compound & space group & functional & result \\
\hline
A-site-ordered spinel CuInCr4S8 & - & r2SCAN meta-GGA & phonon cutoff frequency 407 cm^-1; ⟨ω_ph⟩ 244 cm^-1; equivalent Debye temperature for the first phonon frequency moment 467 K; maximum phonon gap 0 cm^-1; vibrational energy at 0 K 45.3 meV/atom; c_V(298 K) 0.478 kJ/(kg K) \\
Li5SbO5 & C2/m, monoclinic & r2SCAN meta-GGA & calculated band gap 3.9 eV \\
Bi3TiSbO9 & P21, monoclinic & HSE06 hybrid DFT & electronic dielectric constant 5.27; refractive index 2.29; birefringence 0.061; normal-incidence reflectivity from ε_∞ 0.154; electronic polarizability 26.2 Å³ per formula unit \\
Si2Se & Cmcm & r²SCAN+rVV10 & centroid of the Si-projected phonon DOS 343 cm^-1; centroid of the Se-projected phonon DOS 138 cm^-1 \\